crystal  space group  system  theory  remark  result
NbRh$_{2}$Pt  P4/mmm  neutral Rh antisite on the Nb site (RhNb), 32-site supercell, all Δμ = 0 relative to the elemental phases  HSE06  doubtful: it includes the strain energy of another functional's geometry  energy of formation 3.34 eV
HfPdSi(10-10) surface  P-62m  7.6 Å thin film  r2SCAN+rVV10+SOC  -  electron work function 4.23 eV
RbBe4As3  P4/mmm  neutral Be-on-As antisite (8-fold site), 64-atom cell, from the pure elements  r2SCAN  doubtful  energy of formation 2.58 eV
Ta$_{2}$MoCo$_{5}$  Pmmm  -  r2SCAN  -  a-axis lattice constant 3.630 Å; cell length b 3.637 Å; c-axis length 7.574 Å; ρ 12.49 g/cc; average nearest-neighbor distance 2.550 Å; average distance from Mo to its 12 nearest neighbors 2.659 Å
Zr$_{2}$Ti$_{3}$C$_{4}$N  Immm  -  SCAN+rVV10  doubtful: it includes the strain energy of another functional's geometry  energy of mixing ΔE$_{mix}$ (reference states: Ti$_{5}$C$_{4}$N and Zr$_{5}$C$_{4}$N, both in space group Immm) 74.47 meV per atom
In$_{6}$AlGa$_{3}$P$_{4}$As$_{6}$  Pm  -  r2SCAN  -  enthalpy of formation -0.40 eV per atom
Zr5Ga3  P63/mcm  Al substituting for Ga, 16.7% Al  r2SCAN  -  electronic DOS in a window of about ±0.4 eV centered on the Fermi energy 0.898 states/eV per atom
Ni$_{6}$ZnAl$_{8}$  R-3  neutral Ni antisite on the Al site (NiAl) (6-fold site), periodic cell with 60 atoms  r2SCAN+rVV10  -  electronic DOS in a window of about ±0.4 eV centered on the Fermi energy 0.376 states/eV per atom